mBEEF run on (100) Ca2MgPd2 surface (#71), 6.5 Å thick film finished: work function = 3.53 eV
r2SCAN+rVV10 run on (001) CoMo5Ta6 surface (#71), 6.7 Å thick film finished: work function = 4.96 eV
hybrid DFT (HSE06) run on Ta4CoSi (I422), (100) surface, 6.1 Å film finished: work function = 3.35 eV
hybrid DFT (HSE06) run on ZrTaRu, (110) film, about 11 Å thick, with Fe for the outermost Ru finished: work function = 4.00 eV
DFT (PBEsol) run on (001) Ga4LaSc2 surface (#71), 8.8 Å thick film finished: work function = 3.32 eV
DFT (r2SCAN) run on NiCu2Si (I-4m2), (100) surface, 3.6 Å film finished: work function = 4.40 eV
hybrid DFT (HSE06) run on Cu3Ge (copper germanide) (#139), (100)-oriented surface, 7.3 Å thick film finished: work function = 4.48 eV [experiment: Cu3Ge (ε1 (orthorhombic), Pmmn): work function = 4.47 eV (film, epitaxial on c-plane sapphire, twinned, average over surface, KPFM)]
DFT (r2SCAN) run on (110) BaLa3 surface (#123), 5.2 Å thick film finished: work function = 2.44 eV